formula & case & functional & remark & O K-edge onset energy (σ = 0.25 Mb) [eV] & O K-edge absorption centroid position in the 528–548 eV window [eV] & energy of the 1st of 3 peaks in the oxygen K-edge X-ray absorption spectrum [eV] & energy of the 2nd of 3 maxima in the oxygen K-edge X-ray absorption spectrum [eV] & position of the 3rd of 3 oxygen K-edge X-ray absorption peaks [eV] \\
\hline
amorphous InGaZnO4 of low density (5.24 g/cm³) & O atom (neighbours Ga at 1.82 Å (which has 4 O), Ga at 1.85 Å (4 O), In at 2.29 Å (5 O)), defect-free, quenched sample 3, 1 eV broadening, energy scale calibrated to ZnO's measured peak & LAK with a full core hole on r2SCAN geometries & such values missed their lab check; a learned potential made the glass & 532.14 & 538.59 & 533.9 & 537.0 & 547.3 \\